When a (110)-oriented surface of PdAgZn2 (No. 123) (6.0 Å film) is calculated with vdW-DF2 (remark: doubtful), the D(E) averaged from about 0.2 eV below to about 0.2 eV above E_F is 0.384 states/eV per atom.
We ran DFT-HSE06 on Y2ScIn2 (No. 127) and found that its D(E) averaged from about 0.2 eV below to about 0.2 eV above E_F is 0.565 states/eV per atom.
We ran OFR2 on SrAgZnSi2 (No. 119) and found that its D(E) averaged from about 0.2 eV below to about 0.2 eV above E_F is 0.234 states/eV per atom.
We ran DFT-r2SCAN on the (001) surface of Ti2BN (Cmcm) (6.0 Å film) and found that its D(E) averaged from about 0.2 eV below to about 0.2 eV above E_F is 0.422 states/eV per atom.
When a (010)-oriented surface of ordered WSi1.5Ge0.5 (No. 38) (4.6 Å film) is calculated with DFT-PBEsol (remark: doubtful), the D(E) averaged from about 0.2 eV below to about 0.2 eV above E_F is 0.844 states/eV per atom.
We ran DFT-PBEsol on a (001)-oriented surface of Sr4Ag (No. 87) (4.0 Å film) (remark: doubtful) and found that its D(E) averaged from about 0.2 eV below to about 0.2 eV above E_F is 0.868 states/eV per atom.
We ran r2SCAN+rVV10 on the (10-10) surface of ZrNi2Sn (P63/mmc) (7.3 Å film) and found that its D(E) averaged from about 0.2 eV below to about 0.2 eV above E_F is 0.849 states/eV per atom.
When a (10-10) film of HfAgZn (about 13 Å thick (on the ordered crystal's own axes), with Au for the outermost Ag) is calculated with DFT-PBEsol, the D(E) averaged from about 0.2 eV below to about 0.2 eV above E_F is 0.637 states/eV per atom.